DFT results

tetragonal HfO4Pt (I41md) by SevenNet-l3i5 (machine-learned potential) (remark: without LO-TO splitting) => top optical phonon 750 cm-1
rhombohedral AgCl6Ta (R-3) by BEEF-vdW (remark: without LO-TO splitting) => top optical phonon 357 cm-1
orthorhombic FeMn (Cmmm) by MACE-MPA-0 (machine-learned potential) (remark: without LO-TO splitting) => top optical phonon 191 cm-1
trigonal AlAs2Ga3Sb2 (P3m1) by DFT (r2SCAN) (remark: without LO-TO splitting) => top optical phonon 354 cm-1
RuCuAl (P-3m1) by hybrid DFT (HSE06) (remark: without LO-TO splitting) => top optical phonon 348 cm-1
tetragonal rubidium tellurate (Rb2TeO4) (I4/mmm) by MACE-MPA-0 (machine-learned potential) (remark: without LO-TO splitting) => top optical phonon 659 cm-1
Cu2SiO3 (Cmc21), -1.6% biaxial strain in the (100) plane by rVV10 (remark: without LO-TO splitting) => top optical phonon 1098 cm-1
CsPbBiF6 (P312) by DFT (PBEsol) (remark: without LO-TO splitting) => top optical phonon 408 cm-1